Relaxed structures from a DFT study of Mn on Zr's site in ZrO2 (P21/c)

They can include metastable forms and reference structures, such as a clean host or a free molecule. Learned potentials proposed many of the starting structures, and made any amorphous part.

A periodic cell (MnO96Zr47, charge -1, net moment 4 μB), relaxed in HSE06:
144
Lattice="-4.2917 -10.4497 -5.2508 4.2917 -10.4497 5.2508 -11.1685 5.2249 5.2802" pbc="T T T"
Zr -3.401 -10.271 -3.771
O -4.948 -9.114 -2.773
O -4.489 -6.576 -2.497
O -4.515 -11.777 -2.45
O -2.609 -14.766 -1.838
O -2.618 -9.557 -1.846
O -7.769 -9.536 -1.83
O -2.62 -4.351 -1.837
Zr -6.066 -10.675 -1.508
Zr -6.04 -5.439 -1.517
Zr -3.819 -13.284 -1.099
Zr -8.96 -8.055 -1.085
Zr -3.805 -8.076 -1.113
O -2.105 -17.391 -0.793
O -7.265 -12.154 -0.763
O -2.104 -12.166 -0.783
O -12.408 -6.936 -0.767
O -7.254 -6.926 -0.772
O -2.102 -6.945 -0.789
O -0.228 -19.745 -0.211
O -5.377 -14.407 -0.115
O -0.212 -14.413 -0.128
O -10.519 -9.177 -0.109
O -5.373 -9.178 -0.122
O -0.231 -9.181 -0.129
O -10.531 -3.959 -0.108
O -5.377 -3.952 -0.117
O -0.222 -3.991 -0.125
O -10.074 -6.495 0.145
O -4.922 -6.495 0.137
O -4.934 -11.722 0.157
O -3.042 -13.967 0.794
O -8.189 -8.738 0.804
O -3.043 -8.746 0.79
O -13.374 -3.525 0.8
O -8.198 -3.517 0.802
O -3.044 -3.529 0.8
Zr -1.335 -18.091 1.089
Zr -6.497 -12.842 1.123
Zr -1.335 -12.843 1.112
Zr -11.647 -7.62 1.12
Zr -6.488 -7.61 1.115
Zr -1.341 -7.611 1.104
Zr -11.667 -2.395 1.109
Zr -6.487 -2.393 1.11
Zr -1.335 -2.357 1.077
Zr -4.232 -15.458 1.535
Zr 0.907 -15.458 1.525
Zr -4.246 -10.227 1.539
Zr 0.89 -10.212 1.52
Zr -9.402 -5.003 1.547
Zr -4.246 -4.994 1.525
Zr 0.91 -4.993 1.519
Zr -4.244 0.222 1.535
Zr -9.399 -10.224 1.551
O -2.524 -16.588 1.839
O -2.54 -11.355 1.849
O -2.539 -6.13 1.844
O -7.692 -0.893 1.843
O -7.691 -11.348 1.863
O -12.817 -6.122 1.866
O -7.693 -6.131 1.863
O -2.552 -0.899 1.864
O -5.799 -14.335 2.513
O -0.651 -14.337 2.491
O -10.956 -9.096 2.526
O -5.806 -9.106 2.516
O -0.649 -9.105 2.506
O -10.963 -3.876 2.521
O -5.808 -3.881 2.506
O -0.646 -3.881 2.507
O -5.81 1.348 2.51
O -5.352 -17.016 2.761
O -10.507 -11.751 2.781
O -5.363 -11.794 2.778
O -0.208 -11.784 2.755
O -10.497 -6.562 2.784
O -5.364 -6.568 2.779
O -0.206 -6.571 2.756
O -10.516 -1.333 2.775
O -5.365 -1.34 2.762
O -8.607 -14.765 3.424
O -3.469 -14.776 3.421
O 1.695 -9.554 3.403
O -8.621 -9.532 3.442
O -3.474 -9.546 3.425
O -8.628 -4.319 3.428
O -3.475 -4.32 3.42
O -8.638 0.917 3.428
Zr -6.924 -15.904 3.742
Zr -1.768 -10.68 3.739
Zr -12.084 -5.449 3.748
Zr -1.765 -5.443 3.728
Zr -6.941 -0.202 3.734
Zr -12.073 -10.672 3.753
Zr -6.931 -10.682 3.76
Zr -6.925 -5.446 3.751
Zr -12.074 -0.226 3.759
Zr -9.865 -13.327 4.157
Zr -4.676 -13.29 4.167
Zr 0.548 -13.252 4.169
Zr -9.822 -8.051 4.185
Zr -4.68 -8.064 4.173
Zr 0.49 -8.066 4.154
Zr -9.831 -2.831 4.171
Zr -4.676 -2.835 4.159
Zr -9.879 2.449 4.201
O -8.132 -12.167 4.481
O -2.971 -12.162 4.474
O 2.217 -12.194 4.482
O -8.129 -6.912 4.52
O -2.971 -6.93 4.476
O -8.126 -1.703 4.466
O -1.087 -9.181 5.128
O -6.234 -3.957 5.117
O -6.245 -9.178 5.157
O -10.949 -11.747 5.404
O -5.796 -11.724 5.401
O -0.638 -11.716 5.387
O -10.943 -6.495 5.412
O -5.792 -6.501 5.428
O -0.631 -6.497 5.381
O -10.941 -1.285 5.408
O -5.79 -1.262 5.393
O -10.812 3.8 5.563
O -3.903 -8.741 6.048
O 1.235 -8.733 6.041
O -3.903 -3.517 6.045
O -9.066 -8.716 6.089
O -9.061 -3.51 6.053
O -9.026 1.674 6.054
Zr -7.357 -7.589 6.421
Zr -2.201 -7.61 6.361
Zr -7.351 -2.366 6.364
Zr -5.109 -10.216 6.809
Zr -5.121 -4.99 6.808
O -8.55 -11.349 7.105
O -8.565 -6.089 7.143
O -3.407 -6.139 7.113
O -8.557 -0.905 7.122
O -6.609 -3.789 7.704
O -6.672 -9.072 7.785
O -6.298 -6.476 8.09
Mn -7.887 -5.341 8.778

A periodic cell (MnO96Zr47, charge +1, net moment 4 μB), relaxed in HSE06:
144
Lattice="-4.2917 -10.4497 -5.2508 4.2917 -10.4497 5.2508 -11.1685 5.2249 5.2802" pbc="T T T"
Zr -3.381 -10.235 -3.729
O -4.934 -9.113 -2.752
O -4.491 -11.792 -2.502
O -4.505 -6.572 -2.503
O -2.612 -14.76 -1.852
O -7.726 -9.493 -1.839
O -2.611 -9.541 -1.837
O -2.616 -4.317 -1.839
Zr -6.087 -5.464 -1.552
Zr -6.053 -10.66 -1.519
Zr -3.816 -13.283 -1.099
Zr -8.953 -8.056 -1.085
Zr -3.811 -8.053 -1.099
O -2.115 -17.379 -0.779
O -7.237 -12.153 -0.767
O -2.11 -12.152 -0.771
O -12.407 -6.954 -0.771
O -7.268 -6.921 -0.767
O -2.108 -6.931 -0.779
O -0.214 -19.634 -0.134
O -5.383 -14.407 -0.124
O -0.225 -14.407 -0.118
O -10.511 -9.186 -0.085
O -5.374 -9.155 -0.115
O -0.229 -9.177 -0.116
O -10.48 -3.957 -0.09
O -0.217 -3.955 -0.143
O -5.5 -3.903 -0.134
O -4.917 -11.708 0.138
O -4.935 -6.439 0.118
O -10.09 -6.496 0.154
O -5.038 -1.385 0.247
O -3.047 -13.974 0.787
O -8.189 -8.725 0.815
O -3.046 -8.736 0.802
O -13.338 -3.524 0.808
O -8.116 -3.493 0.796
O -3.055 -3.529 0.755
Mn -6.518 -2.61 0.776
Zr -1.349 -18.084 1.099
Zr -6.499 -12.837 1.101
Zr -1.351 -12.842 1.113
Zr -11.647 -7.613 1.132
Zr -6.481 -7.598 1.108
Zr -1.349 -7.603 1.119
Zr -11.651 -2.392 1.129
Zr -1.336 -2.387 1.1
Zr -4.26 -15.457 1.52
Zr 0.905 -15.453 1.522
Zr -4.237 -10.226 1.536
Zr 0.903 -10.213 1.531
Zr 0.907 -5.006 1.525
Zr -4.275 -4.95 1.543
Zr -9.388 -10.215 1.572
Zr -9.397 -5.016 1.564
Zr -4.273 0.175 1.578
O -2.553 -16.586 1.843
O -7.687 -6.103 1.846
O -7.553 -1.145 1.759
O -2.546 -11.371 1.882
O -7.68 -11.338 1.864
O -12.845 -6.139 1.874
O -2.559 -6.115 1.852
O -2.54 -0.918 1.856
O -5.806 -3.675 2.372
O -5.827 -14.337 2.51
O -0.653 -14.328 2.513
O -10.957 -9.091 2.539
O -5.792 -9.087 2.521
O -0.669 -9.111 2.524
O -10.964 -3.872 2.527
O -0.666 -3.882 2.495
O -5.833 1.355 2.523
O -5.359 -17.015 2.767
O -10.516 -11.788 2.801
O -5.351 -11.798 2.77
O -0.205 -11.772 2.799
O -0.218 -6.565 2.758
O -10.498 -6.545 2.78
O -5.371 -6.524 2.763
O -10.487 -1.331 2.762
O -5.229 -1.133 2.974
O -8.621 -14.779 3.428
O -3.5 -14.776 3.41
O -3.481 -9.58 3.443
O 1.693 -9.53 3.399
O -8.64 -4.321 3.423
O -3.521 -4.316 3.419
O -8.6 0.856 3.352
O -8.623 -9.54 3.45
Zr -6.926 -15.91 3.742
Zr -6.924 -10.672 3.742
Zr -6.939 -5.43 3.742
Zr -1.793 -5.447 3.724
Zr -12.079 -10.675 3.764
Zr -1.764 -10.668 3.76
Zr -12.082 -5.441 3.767
Zr -12.086 -0.225 3.761
Zr -6.854 -0.218 3.818
Zr -4.712 -13.299 4.135
Zr -4.688 -2.771 4.127
Zr -9.822 -13.286 4.173
Zr 0.485 -13.271 4.155
Zr -9.835 -8.052 4.188
Zr -4.677 -8.056 4.16
Zr 0.483 -8.071 4.171
Zr -9.83 -2.828 4.177
Zr -9.804 2.363 4.157
O -8.107 -1.709 4.447
O -2.924 -12.258 4.496
O -8.103 -12.169 4.485
O 2.16 -12.135 4.473
O -8.121 -6.91 4.487
O -2.98 -6.95 4.478
O -6.233 -3.949 5.097
O -6.242 -9.177 5.154
O -1.071 -9.23 5.151
O -10.942 -11.725 5.411
O -5.771 -11.72 5.392
O -10.949 -6.497 5.424
O -5.781 -6.502 5.396
O -0.655 -6.51 5.386
O -10.944 -1.271 5.403
O -10.943 3.942 5.399
O -5.809 -1.274 5.466
O -3.871 -8.832 6.029
O 1.246 -8.756 6.041
O -9.058 -3.516 6.047
O -3.912 -3.501 6.047
O -9.039 1.679 6.029
O -9.059 -8.733 6.064
Zr -7.363 -7.591 6.375
Zr -2.197 -7.625 6.372
Zr -7.358 -2.396 6.386
Zr -5.17 -10.207 6.77
Zr -5.089 -4.991 6.772
O -8.545 -11.351 7.118
O -3.406 -6.153 7.107
O -8.56 -6.122 7.12
O -8.555 -0.91 7.117
O -6.664 -9.112 7.755
O -6.657 -3.886 7.757
O -6.224 -6.58 8.025
Zr -7.774 -5.448 9.001

A periodic cell (MnO96Zr47, charge +2, net moment 1 μB), relaxed in HSE06:
144
Lattice="-4.2917 -10.4497 -5.2508 4.2917 -10.4497 5.2508 -11.1685 5.2249 5.2802" pbc="T T T"
Zr -3.375 -10.23 -3.726
O -4.975 -9.106 -2.745
O -4.545 -11.792 -2.509
O -4.486 -6.57 -2.51
O -7.807 -9.623 -1.861
O -2.617 -14.79 -1.837
O -2.637 -9.563 -1.831
O -2.605 -4.304 -1.843
Zr -6.034 -10.693 -1.49
Zr -6.054 -5.442 -1.513
Zr -3.811 -13.299 -1.093
Zr -3.811 -8.065 -1.092
Zr -8.962 -8.047 -1.101
O -7.242 -12.168 -0.752
O -2.109 -12.178 -0.791
O -7.255 -6.957 -0.781
O -12.417 -6.924 -0.758
O -2.115 -6.93 -0.798
O -2.126 -17.431 -0.715
O -10.523 -9.161 -0.165
O -0.257 -19.614 -0.103
O -5.374 -14.421 -0.108
O -0.211 -14.408 -0.144
O -5.387 -9.188 -0.119
O -0.226 -9.176 -0.14
O -10.523 -3.95 -0.103
O -5.359 -3.892 -0.122
O -0.237 -3.932 -0.12
O -4.912 -11.733 0.136
O -10.069 -6.494 0.142
O -4.943 -6.466 0.129
O -3.028 -14.01 0.783
O -8.189 -8.756 0.771
O -3.057 -8.731 0.789
O -13.367 -3.506 0.821
O -8.177 -3.502 0.801
O -3.053 -3.494 0.802
Zr -1.25 -18.04 1.138
Zr -1.336 -12.859 1.095
Zr -6.481 -12.848 1.134
Zr -11.638 -7.608 1.121
Zr -6.498 -7.609 1.117
Zr -1.354 -7.604 1.075
Zr -11.641 -2.387 1.127
Zr -1.349 -2.393 1.098
Zr -6.47 -2.342 1.11
Zr -4.241 -15.469 1.534
Zr 0.933 -15.435 1.513
Zr -9.385 -10.231 1.537
Zr -4.253 -10.228 1.532
Zr 0.906 -10.234 1.518
Zr -9.386 -4.989 1.545
Zr -4.254 -4.989 1.545
Zr 0.914 -4.987 1.512
O -2.543 -11.369 1.829
O -2.539 -6.108 1.84
O -2.577 -16.694 1.875
O -7.687 -11.359 1.864
O -12.85 -6.131 1.866
O -7.686 -6.124 1.858
O -7.682 -0.919 1.888
O -2.63 -0.905 1.874
Mn -4.223 0.012 1.868
O -5.697 1.245 2.354
O -0.653 -14.361 2.489
O -5.792 -14.349 2.522
O -10.964 -9.122 2.502
O -5.809 -9.1 2.515
O -0.649 -9.095 2.469
O -10.963 -3.882 2.522
O -0.652 -3.882 2.506
O -5.796 -3.822 2.531
O -0.207 -6.556 2.734
O -5.391 -17.05 2.774
O -10.518 -11.794 2.784
O -5.351 -11.799 2.769
O -0.213 -11.813 2.784
O -10.514 -6.569 2.775
O -5.353 -6.551 2.768
O -10.505 -1.34 2.775
O -5.238 -1.285 2.784
O -8.634 -14.769 3.444
O -3.463 -14.794 3.416
O -3.486 -9.559 3.411
O -8.623 -9.538 3.421
O -8.624 -4.312 3.433
O -3.476 -4.337 3.443
O -8.601 0.928 3.423
O 1.651 -9.537 3.483
Zr -12.082 -10.675 3.749
Zr -6.921 -10.674 3.748
Zr -1.797 -10.705 3.696
Zr -1.775 -5.435 3.733
Zr -6.937 -0.216 3.747
Zr -6.928 -15.889 3.758
Zr -12.077 -5.451 3.755
Zr -6.924 -5.438 3.751
Zr -12.058 -0.221 3.752
Zr 0.521 -13.299 4.141
Zr 0.466 -7.993 4.055
Zr -9.82 -13.286 4.174
Zr -4.667 -13.297 4.171
Zr -9.819 -8.057 4.161
Zr -4.689 -8.06 4.164
Zr -9.829 -2.836 4.174
Zr -4.652 -2.847 4.209
Zr -9.827 2.402 4.176
O -8.125 -12.155 4.494
O -2.92 -12.195 4.465
O 2.185 -12.152 4.485
O -2.937 -6.964 4.476
O -8.122 -6.918 4.496
O -8.123 -1.695 4.503
O -1.304 -8.997 4.917
O -6.244 -9.179 5.146
O -6.238 -3.957 5.164
O -10.952 -11.718 5.421
O -5.776 -11.721 5.395
O -10.95 -6.491 5.416
O -5.783 -6.497 5.396
O -0.606 -6.523 5.395
O -10.948 -1.254 5.394
O -5.792 -1.268 5.395
O -10.945 3.966 5.405
O -0.682 -11.396 5.527
O 0.997 -9.002 6.091
O -9.056 -8.726 6.06
O -3.922 -8.733 6.06
O -9.069 -3.517 6.08
O -3.901 -3.518 6.07
O -9.05 1.702 6.054
Zr -7.351 -7.606 6.377
Zr -2.231 -7.603 6.395
Zr -7.355 -2.392 6.384
Zr -5.108 -10.226 6.796
Zr -5.121 -5.004 6.806
O -8.543 -11.341 7.12
O -8.563 -6.119 7.141
O -3.41 -6.114 7.112
O -8.577 -0.931 7.149
O -6.659 -9.108 7.781
O -6.682 -3.883 7.794
O -6.225 -6.562 8.027
Zr -7.783 -5.44 9.016

A periodic cell (MnO96Zr47, charge +2, net moment 3 μB), relaxed in HSE06:
144
Lattice="-4.2917 -10.4497 -5.2508 4.2917 -10.4497 5.2508 -11.1685 5.2249 5.2802" pbc="T T T"
Zr -3.37 -10.234 -3.725
O -4.917 -9.085 -2.753
O -4.511 -11.78 -2.507
O -4.48 -6.548 -2.513
O -2.612 -14.748 -1.865
O -7.722 -9.457 -1.91
O -2.609 -9.545 -1.835
O -2.604 -4.306 -1.839
Zr -6.092 -5.476 -1.551
Zr -6.056 -10.65 -1.529
Zr -3.82 -13.281 -1.102
Zr -8.961 -8.055 -1.086
Zr -3.805 -8.057 -1.095
O -2.106 -17.369 -0.76
O -2.116 -12.152 -0.766
O -7.25 -12.132 -0.774
O -12.407 -6.95 -0.774
O -7.28 -6.914 -0.757
O -2.108 -6.927 -0.787
O -0.221 -19.609 -0.126
O -5.383 -14.419 -0.126
O -0.217 -14.394 -0.121
O -10.515 -9.186 -0.085
O -5.377 -9.163 -0.122
O -0.232 -9.175 -0.113
O -10.483 -3.96 -0.096
O -5.507 -3.918 -0.134
O -0.218 -3.942 -0.143
O -4.918 -11.715 0.133
O -4.938 -6.448 0.109
O -10.089 -6.5 0.153
O -5.056 -1.412 0.256
O -3.036 -14 0.776
O -8.179 -8.751 0.789
O -3.046 -8.738 0.795
O -13.343 -3.516 0.806
O -8.12 -3.516 0.781
O -3.064 -3.523 0.759
Mn -6.533 -2.634 0.775
Zr -1.207 -18.015 1.105
Zr -6.498 -12.833 1.099
Zr -1.352 -12.845 1.112
Zr -11.647 -7.612 1.131
Zr -6.485 -7.603 1.106
Zr -1.356 -7.595 1.1
Zr -11.646 -2.392 1.128
Zr -1.34 -2.388 1.091
Zr -4.258 -15.465 1.514
Zr 0.937 -15.415 1.526
Zr -4.236 -10.231 1.533
Zr 0.894 -10.221 1.54
Zr -4.285 -4.955 1.537
Zr 0.908 -4.991 1.513
Zr -9.389 -10.22 1.571
Zr -9.402 -5.02 1.567
Zr -4.353 0.078 1.613
O -2.57 -16.673 1.85
O -2.563 -6.108 1.846
O -7.566 -1.155 1.766
O -2.559 -0.901 1.833
O -2.544 -11.374 1.888
O -7.683 -11.346 1.868
O -12.847 -6.141 1.876
O -7.698 -6.121 1.856
O -5.817 -3.684 2.374
O -5.818 -14.343 2.502
O -0.649 -14.325 2.512
O -10.956 -9.091 2.535
O -5.786 -9.091 2.518
O -0.665 -9.091 2.523
O -10.967 -3.875 2.527
O -0.669 -3.874 2.491
O -5.855 1.335 2.523
O -0.221 -6.549 2.744
O -5.362 -17.026 2.76
O -10.521 -11.789 2.801
O -5.349 -11.8 2.765
O -0.206 -11.762 2.811
O -10.501 -6.545 2.783
O -5.369 -6.526 2.757
O -10.481 -1.334 2.76
O -5.252 -1.15 2.983
O -8.613 -14.779 3.421
O -3.488 -14.782 3.387
O -3.47 -9.574 3.437
O -8.618 -9.531 3.445
O -8.64 -4.316 3.424
O -3.529 -4.317 3.419
O -8.609 0.855 3.354
O 1.676 -9.521 3.488
Zr -6.922 -15.913 3.74
Zr -6.92 -10.67 3.739
Zr -6.94 -5.429 3.737
Zr -1.811 -5.434 3.716
Zr -12.083 -10.659 3.751
Zr -1.769 -10.668 3.764
Zr -12.082 -5.44 3.772
Zr -12.074 -0.221 3.757
Zr -6.886 -0.214 3.836
Zr -4.714 -13.306 4.127
Zr 0.452 -8.008 4.11
Zr -4.695 -2.785 4.146
Zr -9.802 -13.286 4.157
Zr 0.485 -13.273 4.156
Zr -4.677 -8.056 4.154
Zr -9.829 -8.046 4.182
Zr -9.836 -2.832 4.181
Zr -9.804 2.371 4.151
O -2.929 -12.26 4.498
O -8.097 -12.17 4.48
O 2.162 -12.14 4.47
O -2.967 -6.955 4.475
O -8.122 -6.896 4.498
O -8.118 -1.712 4.46
O -6.237 -3.95 5.106
O -6.24 -9.172 5.153
O -1.013 -9.234 5.165
O -10.902 -11.697 5.406
O -5.769 -11.722 5.387
O -10.951 -6.487 5.434
O -5.772 -6.502 5.391
O -0.63 -6.537 5.383
O -10.948 -1.262 5.397
O -10.945 3.957 5.395
O -5.816 -1.275 5.469
O -3.862 -8.844 6.02
O 1.329 -8.81 6.035
O -3.907 -3.504 6.04
O -9.036 1.682 6.02
O -9.049 -8.709 6.065
O -9.074 -3.512 6.078
Zr -7.355 -7.576 6.377
Zr -2.205 -7.633 6.371
Zr -7.363 -2.397 6.397
Zr -5.174 -10.21 6.764
Zr -5.089 -4.995 6.771
O -8.531 -11.338 7.113
O -3.404 -6.157 7.101
O -8.561 -6.1 7.137
O -8.562 -0.907 7.12
O -6.662 -9.107 7.753
O -6.657 -3.888 7.765
O -6.221 -6.573 8.022
Zr -7.767 -5.444 9.012

A periodic cell (MnO96Zr47, charge +1, net moment 2 μB), relaxed in HSE06:
144
Lattice="-4.2917 -10.4497 -5.2508 4.2917 -10.4497 5.2508 -11.1685 5.2249 5.2802" pbc="T T T"
Zr -3.385 -10.226 -3.734
O -4.993 -9.097 -2.762
O -4.548 -11.783 -2.507
O -4.482 -6.56 -2.505
O -7.807 -9.622 -1.881
O -2.62 -14.792 -1.827
O -2.643 -9.555 -1.842
O -2.606 -4.289 -1.841
Zr -6.045 -10.69 -1.495
Zr -6.062 -5.443 -1.508
Zr -3.814 -13.288 -1.094
Zr -8.969 -8.069 -1.113
Zr -3.814 -8.061 -1.091
O -2.116 -12.16 -0.783
O -7.257 -6.966 -0.791
O -12.419 -6.927 -0.752
O -2.118 -6.923 -0.794
O -2.127 -17.441 -0.686
O -7.249 -12.155 -0.744
O -0.222 -9.173 -0.158
O -0.257 -19.609 -0.114
O -5.377 -14.388 -0.116
O -0.217 -14.411 -0.134
O -10.529 -9.164 -0.135
O -5.384 -9.185 -0.125
O -10.523 -3.951 -0.114
O -5.366 -3.916 -0.115
O -0.236 -3.933 -0.123
O -4.91 -11.723 0.139
O -10.07 -6.5 0.131
O -4.943 -6.479 0.129
O -3.032 -13.989 0.787
O -8.183 -8.774 0.76
O -3.051 -8.734 0.782
O -13.367 -3.507 0.814
O -8.18 -3.511 0.791
O -3.046 -3.505 0.796
Zr -1.245 -18.011 1.134
Zr -6.478 -12.843 1.13
Zr -1.344 -12.836 1.113
Zr -11.641 -7.612 1.121
Zr -6.498 -7.619 1.112
Zr -1.347 -7.604 1.082
Zr -11.642 -2.383 1.122
Zr -1.357 -2.385 1.096
Zr -6.465 -2.347 1.12
Zr -4.24 -15.458 1.524
Zr 0.931 -15.417 1.526
Zr -9.39 -10.232 1.546
Zr -4.235 -10.228 1.543
Zr 0.919 -10.227 1.501
Zr -9.388 -4.99 1.529
Zr -4.253 -4.994 1.544
Zr 0.906 -4.995 1.52
O -7.694 -6.136 1.848
O -2.546 -6.121 1.845
Mn -4.233 0.019 1.839
O -2.556 -16.652 1.87
O -7.692 -11.362 1.872
O -2.532 -11.354 1.856
O -12.86 -6.131 1.865
O -7.692 -0.928 1.893
O -2.631 -0.906 1.875
O -0.637 -9.11 2.444
O -5.748 1.218 2.431
O -5.788 -14.35 2.515
O -0.657 -14.338 2.502
O -10.968 -9.124 2.516
O -5.801 -9.104 2.512
O -10.964 -3.883 2.507
O -0.646 -3.875 2.501
O -5.802 -3.848 2.527
O -0.218 -6.567 2.736
O -5.367 -17.065 2.757
O -10.524 -11.795 2.795
O -5.349 -11.795 2.77
O -0.207 -11.791 2.794
O -10.521 -6.57 2.769
O -5.359 -6.554 2.764
O -10.512 -1.338 2.771
O -5.265 -1.315 2.797
O -8.621 -14.776 3.44
O -3.463 -14.786 3.42
O -8.618 -9.531 3.42
O -3.464 -9.538 3.418
O 1.695 -9.514 3.386
O -8.623 -4.312 3.413
O -3.469 -4.312 3.424
O -8.61 0.923 3.427
Zr -6.918 -15.907 3.74
Zr -6.915 -10.669 3.747
Zr -12.081 -5.447 3.748
Zr -6.925 -5.443 3.742
Zr -1.776 -5.44 3.741
Zr -6.922 -0.211 3.747
Zr -12.093 -10.686 3.762
Zr -1.757 -10.657 3.754
Zr -12.067 -0.215 3.75
Zr 0.454 -8.05 4.067
Zr -9.815 -13.295 4.166
Zr -4.657 -13.289 4.172
Zr 0.494 -13.274 4.162
Zr -9.829 -8.059 4.165
Zr -4.666 -8.051 4.169
Zr -9.822 -2.834 4.16
Zr -4.657 -2.849 4.198
Zr -9.829 2.398 4.176
O -8.126 -12.152 4.492
O -2.928 -12.164 4.477
O 2.18 -12.141 4.485
O -8.128 -6.918 4.49
O -2.982 -6.903 4.493
O -8.123 -1.696 4.504
O -1.17 -8.981 4.957
O -6.231 -9.176 5.147
O -6.231 -3.961 5.154
O -10.946 -11.714 5.431
O -5.78 -11.718 5.395
O -10.953 -6.498 5.41
O -5.787 -6.499 5.396
O -0.622 -6.46 5.376
O -10.947 -1.255 5.394
O -5.795 -1.269 5.409
O -10.947 3.967 5.406
O -0.661 -11.528 5.519
O 0.751 -9.062 6.041
O -3.885 -8.754 6.046
O -9.051 -3.531 6.039
O -9.051 -8.732 6.051
O -3.892 -3.524 6.066
O -9.053 1.697 6.062
Zr -7.344 -7.61 6.372
Zr -2.163 -7.637 6.357
Zr -7.354 -2.397 6.379
Zr -5.095 -10.222 6.795
Zr -5.093 -5.02 6.8
O -8.55 -11.341 7.121
O -8.557 -6.139 7.128
O -3.392 -6.141 7.115
O -8.584 -0.944 7.161
O -6.659 -9.107 7.777
O -6.66 -3.888 7.78
O -6.22 -6.565 8.028
Zr -7.791 -5.437 8.998

A periodic cell (MnO96Zr47, net moment 3 μB), relaxed in HSE06:
144
Lattice="-4.2917 -10.4497 -5.2508 4.2917 -10.4497 5.2508 -11.1685 5.2249 5.2802" pbc="T T T"
Zr -3.379 -10.236 -3.733
O -4.928 -9.106 -2.753
O -4.486 -11.789 -2.503
O -4.508 -6.563 -2.492
O -2.608 -14.754 -1.852
O -7.715 -9.492 -1.84
O -2.607 -9.543 -1.842
O -2.619 -4.31 -1.837
Zr -6.053 -10.658 -1.522
Zr -6.086 -5.442 -1.523
Zr -3.814 -13.28 -1.101
Zr -8.962 -8.068 -1.092
Zr -3.808 -8.049 -1.102
O -2.113 -17.375 -0.778
O -7.222 -12.161 -0.772
O -2.109 -12.147 -0.769
O -12.404 -6.966 -0.785
O -7.272 -6.915 -0.766
O -2.103 -6.931 -0.786
O -0.217 -19.637 -0.131
O -5.377 -14.403 -0.128
O -0.221 -14.403 -0.118
O -10.51 -9.207 -0.111
O -5.371 -9.154 -0.119
O -0.226 -9.18 -0.123
O -10.503 -3.968 -0.101
O -0.218 -3.953 -0.15
O -5.505 -3.886 -0.111
O -4.909 -11.704 0.139
O -10.089 -6.501 0.15
O -4.938 -6.437 0.127
O -5.051 -1.345 0.224
O -3.042 -13.97 0.783
O -8.191 -8.73 0.808
O -3.044 -8.737 0.799
O -13.341 -3.524 0.808
O -8.152 -3.492 0.782
O -3.061 -3.518 0.769
Mn -6.621 -2.474 0.839
Zr -1.353 -18.076 1.107
Zr -6.496 -12.834 1.099
Zr -1.349 -12.836 1.113
Zr -11.642 -7.626 1.118
Zr -6.486 -7.596 1.105
Zr -1.353 -7.591 1.114
Zr -11.648 -2.388 1.131
Zr -1.339 -2.382 1.094
Zr -4.254 -15.455 1.52
Zr 0.903 -15.449 1.53
Zr -9.397 -10.223 1.546
Zr -4.238 -10.222 1.537
Zr 0.91 -10.222 1.531
Zr 0.909 -5.004 1.521
Zr -4.31 -4.924 1.545
Zr -9.39 -5.008 1.554
Zr -4.277 0.179 1.566
O -2.548 -16.577 1.847
O -7.69 -6.107 1.849
O -2.563 -6.106 1.84
O -7.54 -1.064 1.769
O -2.526 -0.902 1.846
O -2.551 -11.374 1.89
O -7.683 -11.338 1.854
O -12.842 -6.145 1.864
O -5.831 -3.702 2.44
O -5.828 -14.336 2.506
O -0.66 -14.323 2.516
O -10.958 -9.1 2.527
O -5.793 -9.085 2.512
O -0.665 -9.11 2.518
O -10.966 -3.884 2.518
O -0.659 -3.878 2.489
O -5.804 1.367 2.511
O -5.357 -17.008 2.764
O -10.516 -11.79 2.797
O -5.356 -11.794 2.767
O -0.211 -11.774 2.798
O -10.498 -6.556 2.778
O -0.217 -6.562 2.752
O -5.372 -6.522 2.764
O -10.501 -1.351 2.764
O -5.177 -1.16 2.958
O -8.626 -14.782 3.433
O -3.499 -14.768 3.404
O -3.481 -9.572 3.444
O -8.625 -9.543 3.437
O 1.692 -9.537 3.402
O -8.645 -4.329 3.427
O -3.511 -4.312 3.417
O -8.582 0.844 3.365
Zr -6.928 -15.915 3.738
Zr -6.924 -10.669 3.744
Zr -6.931 -5.421 3.743
Zr -1.795 -5.443 3.712
Zr -6.864 -0.284 3.731
Zr -12.074 -0.217 3.743
Zr -12.075 -10.672 3.764
Zr -1.762 -10.659 3.767
Zr -12.074 -5.442 3.758
Zr -4.725 -13.307 4.138
Zr -4.686 -2.785 4.139
Zr -9.803 2.344 4.138
Zr -9.828 -13.289 4.176
Zr 0.451 -13.275 4.175
Zr -9.821 -8.055 4.183
Zr -4.679 -8.05 4.162
Zr 0.486 -8.066 4.164
Zr -9.828 -2.831 4.176
O -8.111 -12.165 4.485
O -2.966 -12.219 4.508
O 2.149 -12.135 4.478
O -8.108 -6.926 4.485
O -2.971 -6.941 4.467
O -8.12 -1.72 4.492
O -6.216 -9.2 5.141
O -1.072 -9.204 5.139
O -6.236 -3.961 5.126
O -10.944 -11.724 5.414
O -5.776 -11.745 5.388
O -10.945 -6.499 5.422
O -5.777 -6.506 5.396
O -0.644 -6.5 5.38
O -10.944 -1.266 5.402
O -5.806 -1.294 5.448
O -10.943 3.941 5.392
O -3.88 -8.77 6.034
O 1.247 -8.749 6.037
O -9.042 1.677 6.024
O -9.048 -8.747 6.06
O -9.06 -3.527 6.057
O -3.907 -3.505 6.053
Zr -7.335 -7.627 6.377
Zr -2.191 -7.617 6.365
Zr -7.362 -2.394 6.388
Zr -5.03 -10.285 6.766
Zr -5.095 -4.994 6.778
O -8.557 -11.356 7.118
O -8.552 -6.142 7.12
O -3.399 -6.137 7.1
O -8.562 -0.913 7.132
O -6.627 -9.139 7.75
O -6.661 -3.891 7.769
O -6.219 -6.591 8.023
Zr -7.778 -5.461 9
